First-principles data

HSE06 gives the N–H complex (N_Ge–H_i) in germanium-I (charge-state-specific ground-state geometry) (remark: unreliable, as a carrier is only weakly bound; it may have changed its form) an E_f(ε) − E_f(0) for charge state q = -1 with EF at the VBM, biaxial strain ε = -2% in the (001) plane, most favorable orientation of -415 meV.